With optB88-vdW//rev-vdW-DF2, we obtain for the reaction Rh(cod)(Cp)* + O* → Rh(cod)* + cyclo[CH(O)CHCHCHCH]* on Rh(111) precovered with 5.1 O per nm² (1.57 nm² cell, cod: 1,5-cyclooctadiene) (remark: the same calculation in rev-vdW-DF2 missed its lab check on clean surfaces' barriers; the path may rise further; only an estimate, as no saddle converged) an activation barrier with respect to the separately adsorbed reactants of 1.19 eV.
Calculations on the surface reaction Al(CH3)3* + TiBr4* → Al(CH3)3Br* + TiBr3* on the Al-terminated γ-TiAl(110) surface with rev-vdW-DF2 (remark: this method missed its lab check; the path may rise further; a much lower path may exist; only an estimate, as no saddle converged) yield an activation barrier with respect to the separately adsorbed reactants of 2.60 eV.
With optB88-vdW//rev-vdW-DF2, we obtain for CH2CH* + O* -> CH2C* + OH* on Cu (111) (remark: the same calculation in rev-vdW-DF2 missed its lab check) an activation barrier with respect to the separately adsorbed reactants of 0.96 eV.
With rev-vdW-DF2, we obtain for the reaction Mo(C6H6)* + O* → Mo(cyclo[CCHCHCHCHCH])* + OH* on Mo(321) (remark: this method missed its lab check; the barrier may be far too high, as the path may not begin at the reactant's lowest pose) an activation barrier with respect to the separately adsorbed reactants of 1.52 eV.
Calculations on conversion of surface-bound cyclo[C(CHCH2)CHCHCHCHCH] to cyclo[C(CHCH)CHCHCHCHCH] by O adatoms, with OH* as co-product, on Ru(10-15) with r2SCAN+rVV10//rev-vdW-DF2 (remark: the same calculation in rev-vdW-DF2 missed its lab check) yield an activation barrier with respect to the separately adsorbed reactants of 1.63 eV.
Calculations on the reaction Ti(CH3CH(CH3)O)N* + H* → TiN* + CH3CH(CH3)OH* on N/Ti-terminated TiN(100) with r2SCAN+rVV10//rev-vdW-DF2 (remark: the same calculation in rev-vdW-DF2 missed its lab check; the saddle is only one stage's, and another may be higher; DFT didn't follow the whole path) yield an activation barrier with respect to the separately adsorbed reactants of 2.24 eV.
Calculations on Ir(CH2CHCH2)(CO)3* + O* -> Ir(CH2CCH2)(CO)3* + OH* on Ir (211) with optB88-vdW//rev-vdW-DF2 (remark: the same calculation in rev-vdW-DF2 missed its lab check; the barrier may be far too high, as the path may not begin at the reactant's lowest pose; probably too high; only an estimate, as no saddle converged) yield an activation barrier with respect to the separately adsorbed reactants of 0.80 eV.
With RPBE//rev-vdW-DF2, we obtain for the reaction H2* + Br* → HBr* + H* on Si/Ti-terminated C54-TiSi2(131) (axes a < b < c) (remark: DFT didn't follow the whole path; the top lies below the separated reactants or products) an activation barrier with respect to the separately adsorbed reactants of 1.66 eV.
Calculations on the reaction Mo(N(CH3)2)4* + H* → Mo(N(CH3)2)3* + HN(CH3)2* on Si-terminated tetragonal MoSi2(112) with RPBE//rev-vdW-DF2 (remark: the path may rise further; only an estimate, as no saddle converged) yield an activation barrier with respect to the separately adsorbed reactants of 1.37 eV.
Calculations on the reaction of adsorbed Al(CH3)2 with adsorbed WF6 to form adsorbed Al(CH3)2F and WF5 on W(110) with optB88-vdW//rev-vdW-DF2 (remark: the same calculation in rev-vdW-DF2 missed its lab check; an adsorbed state has a lower form, perhaps behind a barrier; only an estimate, as no saddle converged; the top lies below the separated reactants or products) yield an activation barrier with respect to the separately adsorbed reactants of -0.07 eV.
Calculations on the reaction Ta(N(CH3)2)3N* + H* → Ta(N(CH3)2)2N* + HN(CH3)2* on N-terminated ε-TaN(10-11) with RPBE//rev-vdW-DF2 (remark: a lower path, on which other bonds change too, may exist) yield an activation barrier with respect to the separately adsorbed reactants of 2.13 eV.
Calculations on the reaction Ni(CH2CHCH2)(Cp)* + H* → Ni(Cp)* + CH3CHCH2* on Ni/Si-terminated NiSi(111) with r2SCAN+rVV10//rev-vdW-DF2 (remark: the same calculation in rev-vdW-DF2 missed its lab check; the barrier may be far too high, as the path may not begin at the reactant's lowest pose; only an estimate, as no saddle converged) yield an activation barrier with respect to the separately adsorbed reactants of 1.43 eV.
Calculations on the elementary step Al(CH3CH(CH2)CH3)3* + TiCl4* → Al(CH3CH(CH2)CH3)3Cl* + TiCl3* over Al3Ti(110) with Al termination with r2SCAN+rVV10//rev-vdW-DF2 (remark: the same calculation in rev-vdW-DF2 missed its lab check; may include the slab's own magnetism; the saddle is only one stage's, and another may be higher; DFT didn't follow the whole path) yield an activation barrier with respect to the separately adsorbed reactants of 1.43 eV.
Calculations on CoCl2* + SiH3* -> CoCl* + SiH3Cl* on Si-terminated CoSi2 (111) with optB88-vdW//rev-vdW-DF2 (remark: the same calculation in rev-vdW-DF2 missed its lab check; only an estimate, as no saddle converged; further bonds break past the saddle; the top lies below the separated reactants or products) yield an activation barrier with respect to the separately adsorbed reactants of 0.55 eV.
With rev-vdW-DF2, we obtain for the reaction H2* + Cl* → HCl* + H* on Al-terminated θ-CuAl2(001) precovered with 9.6 Cl per nm² (1.46 nm² of surface per periodic cell) (remark: this method missed its lab check on clean surfaces' barriers; the surface itself rearranges; an adsorbed state may be short-lived; the layer has a lower arrangement that the search missed; the barrier may be too high, as the path starts above the reactants' lowest state; may include a further rebuilding of the surface) an activation barrier with respect to the separately adsorbed reactants of 1.44 eV.
Calculations on the reaction Al(CH3CH(CH2)CH3)3Cl* + ScCp2* → Sc(CH3CH(CH2)CH3)Cp2* + Al(CH3CH(CH2)CH3)2Cl* on Al/Sc-terminated Al3Sc(111) with r2SCAN+rVV10//rev-vdW-DF2 (remark: the same calculation in rev-vdW-DF2 missed its lab check) yield an activation barrier with respect to the separately adsorbed reactants of 1.48 eV.
With optB88-vdW//rev-vdW-DF2, we obtain for *MoO(OH) + *H → *MoO + *H2O over Mo/N-terminated β-phase Mo2N(001) (remark: the same calculation in rev-vdW-DF2 missed its lab check; the program warned about an electronic state; the saddle is only one stage's, and another may be higher; DFT didn't follow the whole path) an activation barrier with respect to the separately adsorbed reactants of 2.29 eV.